First-principles data

HSE06 run on (010)-oriented AgSr2Ge2 surface (space group C2/m), film thickness 9.3 Å (remark: doubtful: it includes the strain energy of another functional's geometry) finished: E_surf = 0.8 J m⁻²
MEAM (force field) run on (110)-oriented Ni2Fe3Mn surface (space group P4mm), film thickness 8.0 Å finished: E_surf = 1.9 J m⁻²
PBEsol run on RhPt2Ga2 (space group P-3m1), (11-20) surface, 8.2 Å film finished: E_surf = 1.7 J m⁻²
r2SCAN run on (100)-oriented Ni2PtCo surface (space group I-4m2), film thickness 3.6 Å finished: E_surf = 2.3 J m⁻²
PBEsol run on Sc5In4Ga (space group P4/mmm), (101) surface, 9.4 Å film finished: E_surf = 1.5 J m⁻²
PBEsol run on Cs2PdS2 (space group Immm), (010) surface, 11.0 Å film finished: E_surf = 0.5 J m⁻²
LDA run on (010)-oriented Zn4MgO5 surface (space group Immm), film thickness 6.4 Å (remark: doubtful: the cell isn't fully relaxed) finished: E_surf = 1.0 J m⁻²
PET-OMat-S (machine-learned potential) run on (110)-oriented Ni4PtFeMn4 surface (space group P4/m), film thickness 18.8 Å finished: E_surf = 1.9 J m⁻²
HSE06 run on (001)-oriented perovskite RuYO3 surface, film thickness 5.1 Å (remark: doubtful: it includes the strain energy of another functional's geometry) finished: E_surf = 1.3 J m⁻²
PET-OMat-S (machine-learned potential) run on (100)-oriented Zn3Pd surface (space group I4/mmm), film thickness 5.5 Å finished: E_surf = 1.1 J m⁻²
r2SCAN run on (100)-oriented AgAuHf surface (space group P4/nmm), film thickness 8.6 Å finished: E_surf = 1.7 J m⁻²
r2SCAN-L run on (001)-oriented VP4 surface (space group C2/m), film thickness 4.9 Å (remark: doubtful: it includes the strain energy of another functional's geometry) finished: E_surf = 1.5 J m⁻²
EAM (force field) run on (0001)-oriented Al4Ag3 surface (space group R-3m), film thickness 15.2 Å finished: E_surf = 0.8 J m⁻²
HSEsol run on (11-20)-oriented NiRu surface (space group P3m1), film thickness 5.2 Å (remark: doubtful: it includes the strain energy of another functional's geometry) finished: E_surf = 2.3 J m⁻²
r2SCAN run on (110)-oriented AgAuZr2 surface (space group P4/mmm), film thickness 6.5 Å finished: E_surf = 1.4 J m⁻²
r2SCAN run on (11-20)-oriented Sc2SeS surface (space group R3m), film thickness 10.9 Å finished: E_surf = 1.2 J m⁻²
HISS run on (101)-oriented Ni2PdCo3 surface (space group P4/mmm), film thickness 7.3 Å (remark: doubtful: it includes the strain energy of another functional's geometry) finished: E_surf = 1.3 J m⁻²
LDA run on CsLiCl2 (space group P4/nmm), (001) surface, 9.4 Å film (remark: doubtful: it includes the strain energy of another functional's geometry) finished: E_surf = 0.1 J m⁻²
HSE06 run on (110)-oriented PtNbSi surface (space group Pnma), film thickness 8.2 Å (remark: doubtful: it includes the strain energy of another functional's geometry) finished: E_surf = 2.5 J m⁻²
PET-OMAD-S (machine-learned potential) run on (10-10)-oriented Al3CuY3Si2 surface (space group P-62m), film thickness 17.8 Å finished: E_surf = 1.3 J m⁻²
EAM (force field) run on (001)-oriented AlMo surface (space group Fd-3m), film thickness 7.7 Å finished: E_surf = 1.6 J m⁻²
vdW-DF3-opt1 run on Ca2LaCu (space group P4mm), (110) surface, 5.1 Å film (remark: doubtful: it includes the strain energy of another functional's geometry) finished: E_surf = 0.7 J m⁻²
HSE06 run on (110)-oriented HgMgSe2 surface (space group I-42d), film thickness 8.5 Å finished: E_surf = 0.3 J m⁻²
HISS run on (101)-oriented Ru2WTa3 surface (space group P4/mmm), film thickness 12.0 Å (remark: doubtful: it includes the strain energy of another functional's geometry) finished: E_surf = 3.6 J m⁻²
r2SCAN run on (100)-oriented Sn2Mg2Sr surface (space group P4/nmm), film thickness 4.7 Å finished: E_surf = 0.6 J m⁻²
PET-OMat-S (machine-learned potential) run on rammelsbergite (NiAs2), (100) slab, film thickness 7.1 Å finished: E_surf = 1.2 J m⁻²
HSE06 run on (101)-oriented Al2Co3Mo surface (space group P4/mmm), film thickness 13.1 Å (remark: doubtful: it includes the strain energy of another functional's geometry) finished: E_surf = 3.0 J m⁻²
HSE06 run on (001)-oriented Mo3Nb2Si10 surface (space group Fmmm), film thickness 11.4 Å (remark: doubtful: it includes the strain energy of another functional's geometry) finished: E_surf = 2.2 J m⁻²
r2SCAN run on (100)-oriented Bi3Sb2Te2 surface (space group C2/m), film thickness 7.2 Å finished: E_surf = 0.2 J m⁻²
LDA run on (0001)-oriented Bi2Hg surface (space group P-3m1), film thickness 10.7 Å (remark: doubtful: it includes the strain energy of another functional's geometry) finished: E_surf = 0.7 J m⁻²
HSE06 run on (110)-oriented Ni3Co2Fe3 surface (space group P4mm), film thickness 6.9 Å (remark: doubtful: it includes the strain energy of another functional's geometry) finished: E_surf = 1.7 J m⁻²
PET-OMat-S (machine-learned potential) run on (10-10)-oriented MnSc6As2 surface (space group P-62m), film thickness 12.5 Å finished: E_surf = 0.9 J m⁻²